Calculated properties

1. orthorhombic C2NbSi2Ti3 (No. 25), neutral Si-on-Nb antisite defect, supercell size: 32 atoms: DFT-LDA near-Fermi-level density of states (DOS, window half-width ≈ 0.4 eV) 0.576 states/eV per atom
2. NaCl-type scandium phosphide, (001) surface plane, 10.6 Å slab: MACE-MPA-0 (machine-learned potential) surface energy 0.86 J m⁻²